DFT results

Y3P2 (R-3m) by MACE-MPA-0 (machine-learned potential) (remark: without LO-TO splitting) -> highest Γ-point phonon frequency 290 1/cm
PdSe4Sn (C2/m), starting from the P-1 structure by rev-vdW-DF2 -> average volume per atom 24.1 Å3/atom
C2H4N4 (P21/c), at p = 0.5 GPa by GW (G₀W₀@HSE06) -> calculated smallest direct gap 7.889 eV
Cu5Ta (C2/m) by PBEsol -> formation energy per atom 0.10 eV per atom
GaHg2LiTe4 (I-42m) by PBEsol -> formation energy per atom -0.36 eV per atom
Pb2Se3TeZn2 (C2) by vdW-DF-C09 (remark: doubtful) -> directionally averaged hole effective mass (harmonic mean) 0.579 mₑ
Pd7Pt (Cmmm), ε_[001] = +3%, uniaxial by EAM (force field) -> E_strained − E_unstrained 3.811 meV atom⁻¹, uniaxial stress (tension positive) 2.751 GPa
O5TaV (Pmc21), biaxially strained by +4.5% in the (001) plane, cell otherwise fixed by PBEsol -> electron effective mass 1.34 mₑ
InLa4Pd5 (P4/mmm) by BLYP (remark: doubtful: it includes the strain energy of another functional's geometry) -> formation energy per atom -0.74 eV per atom
PbSSrTe (R3m) by MS1 -> average volume per atom 32.0 Å3/atom
As2CoZr2 (P63/mmc) by PBEsol -> total magnetic moment per atom 0.11 Bohr magnetons per atom
MnAl12 (Im-3), +0.75% biaxial strain in the (001) plane by LDA -> density of states within about 0.4 eV of the Fermi energy 0.304 states/eV per atom